DFT results

ZrTa3C4 (space group Pm-3m) by r2SCAN -> plasma energy ħω_p 7.18 eV, rms band velocity at the Fermi level 8.99 ×10⁵ m/s, product of resistivity and mean free path 8.65 ×10⁻¹⁶ Ω m²